Simulation summary

| Crystal | System | Functional | Remark | Result |
|---|---|---|---|---|
| amorphous SiO2 surface with 4.1 OH groups per nm² | band of the wag of CH2 bonded to two C (mixed with the C-C stretch of CH bonded to two C and Ru; bend of CH bonded to two C and Ru; one mode per cell) at the reacting site before the step O-H* + O-Ru(EtCp)* → (O)2Ru* + EtCpH (earlier: Ru(EtCp)(dmpd) binds at O-H and loses dmpd as Hdmpd; dmpd = 2,4-dimethylpentadienyl), 1.5 nm² cell | rev-vdW-DF2 | such values missed their lab check in r2SCAN+rVV10; one small patch, and a learned potential made the glass | harmonic frequency 1299 cm-1 |
| β-Si3N4(0001) surface terminated with 6.0 NH2 and 6.0 NH per nm² | band of the symmetric N-H stretch of weakly hydrogen-bonded NH2 bonded to Si (5 modes per cell) at the reacting site after the step N-H* + MoF6 → N-MoF5* + HF, 1.5 nm² cell | rev-vdW-DF2 | such values missed their lab check in r2SCAN+rVV10; other bonds also changed, which the equation doesn't show; the product may have lower forms | harmonic vibrational frequency (intensity-weighted average) 3409 cm-1 |
| bare Mo(110) | band of the antisymmetric deformation of CH3 bonded to Si (2 modes per cell) at the reacting site after the step SiMe3(NMe2) → SiMe3* + NMe2*, 1.1 nm² cell | GGA-PBEsol | such values missed their lab check in r2SCAN+rVV10; the product may have lower forms | harmonic vibrational frequency (intensity-weighted average) 1368 cm-1 |
| otherwise H-covered Si(110) | band of the Si-H stretch of SiH2 bonded to Cl and Ge (the higher in wavenumber of 2 such; one mode per cell) at the reacting site after the step SiH2Cl2(g) → SiH2Cl* + Cl* (at two bonded surface atoms (bare Si and bare Ge)), 1.3 nm² cell | r2SCAN+rVV10 | the product may have lower forms | harmonic frequency 2254 cm-1; anharmonicity-corrected wavenumber (Morse model) 2176 cm-1; harmonic frequency with H replaced by D 1625 cm-1 |
| hydroxylated m-HfO2(001) with 7.6 bridging OH/nm² | band of the antisymmetric Hf-O stretch of O bonded to three Hf (mixed with the antisymmetric Hf-O stretch of O bonded to two Hf; the highest in wavenumber of 3 such; one mode per cell) at the reacting site after the step O-H* + (O)2HfCl2* → (O)3HfCl* + HCl (earlier: HfCl4 binds at O-H and loses Cl as HCl, then the grafted group loses Cl as HCl to another O-H; one surface proton had also moved), 1.1 nm² cell | GGA-PBEsol | such values missed their lab check in r2SCAN+rVV10; the product may have lower forms | harmonic frequency 715 cm-1 |
| amorphous InGaZnO4 with 6.9 OH per nm² | band of the bend of OH bonded to Ga and In (the highest in wavenumber of 3 such; one mode per cell) at the reacting site before the step O-H* + O-SiH2(NEt2)* → (O)2SiH2* + HNEt2 (earlier: SiH2(NEt2)2 binds at O-H and loses NEt2 as HNEt2), 1.2 nm² cell | GGA-PBEsol | such values missed their lab check in r2SCAN+rVV10; one small patch, and a learned potential made the glass | harmonic frequency 1156 cm-1 |